DFT results

Formula	Symmetry	Functional	Remark	Result
PdTi₂N	Cmcm, #63	r²SCAN	-	mass per unit volume 7.09 g/cc
MnTiVSe4	Cm	r²SCAN	-	elastic constant C11 104 GPa; elastic constant C12 30.7 GPa; elastic constant C13 34.9 GPa; elastic constant C22 122 GPa; elastic constant C23 37.2 GPa; elastic constant C33 113 GPa
Al₄MnBa	Pmma, #51	r²SCAN	metallic, and in good metals electrons carry most of the heat	Pugh ratio (K/G) 1.29; compressional wave velocity 5.07 km/s; transverse acoustic velocity 3.13 km/s; average speed of sound 3.45 km/s; Debye temperature θ_D 369 K; minimum phonon thermal conductivity 0.81 W m⁻¹ K⁻¹
ZnNi₂Sc₈	C2/m, #12	r²SCAN	-	rigidity modulus 26.1 GPa; elastic modulus 69.1 GPa; Poisson's ratio σ 0.32; mass per unit volume 3.93 g/cc; B 65.3 GPa; universal anisotropic index 0.57
ZnCo₂CrC	P4/mmm, #123	r²SCAN	-	chromium 3d occupation number per atom 5.2; occupied Cr 3d band center relative to the Fermi level -2.38 eV; cobalt 3d occupation number per atom 7.8; occupied Co 3d band center relative to the Fermi level -2.31 eV; zinc 3d occupation number per atom 10; occupied Zn 3d band center relative to the Fermi level -7.27 eV
Ca2AgF6	P-1	r²SCAN	-	elastic constant C24 -10.3 GPa; elastic constant C25 -0.5 GPa; elastic constant C26 9.4 GPa; elastic constant C34 -4.5 GPa; elastic constant C35 1.8 GPa; elastic constant C36 2.1 GPa
MoNb₃SeS₇	R3m, #160	r2SCAN+rVV10	-	mean Bader basin volume V_Bader of Nb 12.5 Å3; mean Bader basin volume V_Bader of Mo 13.5 Å3; mean Bader basin volume V_Bader of Se 23.7 Å3; mean Bader basin volume V_Bader of S 22.8 Å3
Ag₆Ca₁₂Sr	Im3̄, #204	r²SCAN	-	electric field gradient V_zz at Sr 0.00 ×10²¹ V/m²; electric field gradient V_zz at Ca 1.15 ×10²¹ V/m²; Ca quadrupolar asymmetry parameter η_Q 0.86; absolute value of eQV_zz/h at the calcium nucleus 1.14 MHz; maximum calcium nuclear quadrupole resonance (NQR) frequency 0.224 MHz; electric field gradient V_zz at Ag 7.75 ×10²¹ V/m²